Computed values

| formula | space group | system | theory | remark | formation energy per atom [eV/atom] |
|---|---|---|---|---|---|
| monoclinic ReMo2SSe5 | Cm | sheet, 1 layer | rVV10 | - | -0.37 |
| cubic RuCaSrBaO6 | F-43m | - | SevenNet-0 (machine-learned potential) | not the ground state | -2.19 |
| LuAgTe2 | P-3m1 | - | PET-OMAD-S (machine-learned potential) | - | -0.70 |
| rhombohedral Ga13N2 | R-3m | - | r²SCAN+SOC | - | 0.03 |
| tetragonal Pd2Pt12MoV | I4/mmm | - | PBEsol | - | -0.25 |
| orthorhombic Ir6VTi5 | Immm | - | r2SCAN | - | -0.93 |
| monoclinic indium niobate | C2 | - | PBEsol | - | -2.32 |
| SnGeSi4 | P3m1 | - | r2SCAN | - | 0.10 |